{"compound": "TiN", "space_group": "Fm-3m", "system": "cleavage through a sheet of Ru on Ti sites in the (100) plane, 2.79 Ru per nm² or 1 per 4 primitive cells of the plane, neutral cell, cut between atomic planes 2.12 Å apart, with Ti and N outermost on both sides", "method": "PBEsol on rescaled r2SCAN geometries", "remark": "not checked against measurements", "change in rigid work of separation per Ru atom relative to the pure crystal [eV]": -0.73, "maximum traction under rigid separation (estimated at the r2SCAN peak-traction opening) [GPa]": 31.9, "relative shift of the maximum traction from the pure-crystal value, estimated at the opening of maximum traction in r2SCAN [%]": -5.0}